r²SCAN+rVV10 gives the reaction MoO2Br2 → MoO2Br* + Br* on clean Pt(111) (1.07 nm² supercell) (remark: its electronic state is in doubt) an atoms-in-molecules (AIM) charge of the reacting Mo atom at the transition state of 2.20 e and an atoms-in-molecules (AIM) charge of the reacting Br atom at the transition state of -0.30 e.

HSE06 on r²SCAN geometries gives bulk SnO2 (P42/mnm) in which Sb substitutes for 6.25 mol% of the Sn (dopant density 1.7×10²¹ cm⁻³) (neutral dopants arranged periodically, fixed undoped r2SCAN cell, without spin-orbit interaction) (remark: this method missed its lab check) an EF − EV of 4.120 eV, an absorption-edge blueshift of 1.529 eV, an electron effective mass from the plasma frequency of 0.416 mₑ and a bare plasma energy of 2.39 eV.

HISS predicts that O interstitial in amorphous In-Ga-O (In:Ga = 1:5) (at a site where it rests at charge 0 as a peroxide ion, with O bonded to Ga at 1.88 Å, In at 2.13 Å, and O bonded to Ga at 1.86 Å) (remark: a learned potential made the glass; not checked against measurements, and a related check on crystals missed; a single hole may be bound too weakly; one site in one model) has a (0/−) level's depth below the conduction band minimum of 1.28 eV and a (0/−) level relative to the valence band maximum of 2.84 eV.

rev-vdW-DF2//r²SCAN+rVV10 gives the reaction MoCl5 → MoCl5* (between the inhibitors) at a full inhibitor layer of acetic acid (bound by AcOH → C2H3O2* + ½ H2; 6.7 per nm²), less one molecule per cell, on clean Cu(111) (1.48 nm² supercell) (remark: not checked against measurements; the adsorbed precursor is ionized, so this holds only at about one per cell; the inhibitors move aside, over an unknown barrier; the top may be a constrained point on the way into the layer) a ΔE‡ (from the adsorbed state) of 0.63 eV.